Simulation summary

Within DD-PBE0 on HSE06 geometries, an As_Si-Mg_Si pair in 4H-silicon carbide (4H polytype, charge +1, spin 1, on the hexagonal site of Si and the quasi-cubic site of Si, about Cs symmetry, nucleus: Si with 4 C at 1.85 to 1.88 Å, 1.85 Å from the atom with the most spin, mean of 2 alike) (remark: the isotropic part lacks core polarization) is found to have an isotropic ²⁹Si hyperfine coupling a of 12.7 MHz and an axial ²⁹Si hyperfine coupling b (A∥ = a + 2b) of -0.41 MHz. Within PBEsol on HSE06 geometries, Ga on Si's site next to Te on Si's site in diamond cubic Si (Fd-3m) (charge 0, spin 1/2, about C3v symmetry, nucleus: Si with 3 Si at 2.33 to 2.34 Å and 1 Te at 2.62 Å, with the most spin, mean of 3 alike) (remark: the cell is far too small for this state; sensitive to the k-mesh; the isotropic part lacks core polarization) is found to have an isotropic ²⁹Si hyperfine coupling a of -6.14 MHz and an axial ²⁹Si hyperfine coupling b (A∥ = a + 2b) of -6.38 MHz. N on O's site next to Si on Hf's site in HfSiO4 (I41/amd) (charge 0, spin 1/2, about Cs symmetry, nucleus: Si with 5 O at 1.80 to 2.00 Å, 1 N at 1.93 Å and 1 Si at 2.61 Å, part of the defect, 1.93 Å from the atom with the most spin) was studied in HSE06 hybrid DFT (remark: the isotropic part lacks core polarization), where its isotropic ²⁹Si hyperfine coupling a equals 43.9 MHz and its axial ²⁹Si hyperfine coupling b (A∥ = a + 2b) equals 1.11 MHz. An As_Si-Hf_Si pair in α-quartz silicon dioxide (#154) (charge 0, spin 1/2, about C1 symmetry, nucleus: Si with 4 O at 1.61 to 1.62 Å, 3.11 Å from the atom with the most spin) was studied in HSE06 hybrid DFT (remark: this charge is never the stable one; the isotropic part lacks core polarization), where its isotropic ²⁹Si hyperfine coupling a equals -16.8 MHz and its axial ²⁹Si hyperfine coupling b (A∥ = a + 2b) equals -2.80 MHz. A B_Si-Si_N pair in beta-silicon nitride (charge +1, spin 1/2, on the N site with 3 Si at a mean 1.73 Å, about C1 symmetry, nucleus: Si with 1 N at 1.94 Å, 1 B at 2.17 Å and 2 Si at 2.21 Å, part of the defect and with the most spin) was studied in HSE06 hybrid DFT (remark: the isotropic part lacks core polarization), where its isotropic ²⁹Si hyperfine coupling a equals -263 MHz and its axial ²⁹Si hyperfine coupling b (A∥ = a + 2b) equals -60.6 MHz. The point defect Cr_Si in disilicon dinitride oxide (#36) (charge -2, spin 2, about C1 symmetry, nucleus: Si with 1 O at 1.63 Å and 3 N at 1.64 to 1.74 Å, 3.04 Å from the atom with the most spin) was studied in PBEsol on HSE06 geometries (remark: the isotropic part lacks core polarization), where its isotropic ²⁹Si hyperfine coupling a equals -11.0 MHz and its axial ²⁹Si hyperfine coupling b (A∥ = a + 2b) equals -0.59 MHz. An Al_Ge-Si_Ge pair in tetragonal germanium oxide (charge 0, spin 1/2, about Cs symmetry, nucleus: Si with 6 O at 1.75 to 1.94 Å, part of the defect, 1.94 Å from the atom with the most spin) was studied in HSE06 hybrid DFT (remark: the isotropic part lacks core polarization), where its isotropic ²⁹Si hyperfine coupling a equals 14.7 MHz and its axial ²⁹Si hyperfine coupling b (A∥ = a + 2b) equals -0.36 MHz. Within HSE06 hybrid DFT, N on O's site next to N on O's site in ZrSiO4 (I41/amd) (charge +1, spin 1/2, about C1 symmetry, nucleus: Si with 3 O at 1.60 to 1.61 Å and 1 N at 1.78 Å, 1.78 Å from the atom with the most spin) (remark: a lower, rearranged state exists; the isotropic part lacks core polarization) is found to have an isotropic ²⁹Si hyperfine coupling a of 21.0 MHz and an axial ²⁹Si hyperfine coupling b (A∥ = a + 2b) of -0.62 MHz. Mn on Si's site in zinc-blende SiGe (F-43m) (an ordered alloy, charge +1, spin 1, about Td symmetry, nucleus: Si with 4 Ge at 2.40 Å, 5.55 Å from the atom with the most spin, mean of 6 alike) was studied in PBEsol on HSE06 geometries (remark: may be spin-contaminated; the isotropic part lacks core polarization), where its isotropic ²⁹Si hyperfine coupling a equals -0.46 MHz and its axial ²⁹Si hyperfine coupling b (A∥ = a + 2b) equals -0.23 MHz.